Rb2B2Se7 [C2/c] was studied in r²SCAN+rVV10, where its net magnetization equals 0.00 μ_B/atom.